Calculated properties

crystal, symmetry, system, method, remark, result
"amorphous multicomponent oxide with In, Ga and Zn cations in a mole ratio of 2:1:2", -, "O atom (of a hydroxyl; neighbours In at 2.16 Å (which has 6 O), In at 2.31 Å (6 O); H at 0.969 Å; 0.97 Å from the defect) at interstitial H (charge +1; as a hydroxyl; nearest metals In at 2.6 Å, In at 2.7 Å, Zn at 2.7 Å, Zn at 2.8 Å and Zn at 3.0 Å)", DFT-r2SCAN, such values missed their lab check; a learned potential made the glass, quadrupole coupling C_Q of ¹⁷O -6.64 MHz; field-gradient asymmetry η 0.18
TaN, P-6m2, "WC-type structure, in shear on (10-10) along [-12-10], other stresses relaxed", DFT-PBEsol, -, true shear stress (at 21% shear strain) 40.0 GPa; true shear stress (at 24.5% shear strain) 42.4 GPa; true shear stress (at 28% shear strain) 43.0 GPa; true shear stress (at 29.8% shear strain) 42.7 GPa; true shear stress (at 31.5% shear strain) 41.0 GPa
the reaction CH2C* → CHC* + H* on Si/Ti-terminated Ti5Si3(0001), -, -, rev-vdW-DF2, not checked against measurements; the program warned about an electronic state, reaction energy (each species adsorbed separately) -1.76 eV
wet-etch step in which aqueous OH⁻ cleaves the Ge-H bond of the Ge cluster model GeH(GeH3)F-H, -, "extra explicit waters: 3, etchant: 1 M, mechanism: associative", ωB97M-V/SMD//B3LYP-D4, this method missed its lab check, electronic energy of the reactant complex relative to the separated reactants -25.8 kJ/mol; electronic energy of the first intermediate relative to the separated reactants (adduct) -74.6 kJ/mol; electronic energy of the second intermediate relative to the separated reactants (with the bond broken and a new group on the center) 30.1 kJ/mol; electronic energy of the third transition state relative to the separated reactants (H transfer) 33.4 kJ/mol; electronic energy of the product complex relative to the separated reactants -72.2 kJ/mol
amorphous InGaZnO4, -, "O atom (bonded to 2 In and 1 Zn; 3.26 Å from the defect) at interstitial H (charge -1; as a hydroxyl; nearest metals Ga at 2.4 Å, Zn at 2.6 Å, In at 2.8 Å, Ga at 3.1 Å and Zn at 3.3 Å)", DFT-r2SCAN, "not checked against measurements; a learned potential made the glass; metals trap two of the electrons, and in HSE06 such forms are almost never as stable as charge +1; includes a lasting rearrangement of the glass; without the cell's charged background, about 0.2 eV higher per unit of positive charge; with the core hole its sign may differ", initial-state O 1s binding-energy shift (relative to its element's mean in the defect-free film) -0.17 eV; initial-state O 1s binding-energy shift (relative to the same atom without the defect) -0.03 eV
NbNiB, Cmcm, "r2SCAN structure, axes c < a < b", r²SCAN with spin–orbit coupling, -, "product ρλ of resistivity and mean free path (constant mean free path, along a) 11.8 ×10⁻¹⁶ Ω m²; product ρλ of resistivity and mean free path (constant mean free path, along b) 31.0 ×10⁻¹⁶ Ω m²; product ρλ of resistivity and mean free path (constant mean free path, along c) 14.6 ×10⁻¹⁶ Ω m²; product ρλ of resistivity and mean free path (constant mean free path, from the conductivity's mean over directions) 16.2 ×10⁻¹⁶ Ω m²"
β-Si3N4(0001) with 6.0 NH2 and 6.0 NH per nm², -, "etch step (*N)2(*NH)SiF + H2S(g) → (*N)2SiF(SH)···*NH2 (H2S adding across the Si-N back bond (to *NH)), 1.50 nm² cell", transition-state theory on HSE06-D3(BJ)//r²SCAN+rVV10 with a ωB97M-V cluster correction, r2SCAN+rVV10 missed its lab check on barriers, "log10 of the rate of crossing the barrier in s⁻¹ (from the gas at 1 Torr, per free site, 25 °C) -19.4; log10 of the rate of crossing the barrier in s⁻¹ (from the gas at 1 Torr, per free site, 250 °C) -10.4; log10 of the rate of crossing the barrier in s⁻¹ (from the gas at 1 Torr, per free site, 600 °C) -5.6; log10 of the rate constant of crossing the barrier in s⁻¹ (from the adsorbed state, 25 °C) -14.2; log10 of the rate constant of crossing the barrier in s⁻¹ (from the adsorbed state, 250 °C) -3.5; log10 of the rate constant of crossing the barrier in s⁻¹ (from the adsorbed state, 600 °C) 2.1"
tetragonal Al3Ti, I4/mmm, "Ni replacing Al (Ni_Al), D0_22-ordered, aluminum site at Wyckoff 2b", DFT-PBEsol, it's magnetic in only some functionals, local magnetic moment of the Ni defect atom along the cell's 0.00 μB